First-principles data

PET-OMAD-S (machine-learned potential) run on K2PdS2 (Pbam, no. 55) finished: Debye characteristic temperature from elastic data = 249.7 K
DFT (PBEsol) run on NbGe2 (Pnma, no. 62) finished: Debye characteristic temperature from elastic data = 436.1 K